DFT-r2SCAN run on Cl₈TiZr [P2, monoclinic], +0.5% isotropic strain within the (001) plane (remark: doubtful) finished: direction-averaged hole mass m_h (harmonic mean) = 1.914 m₀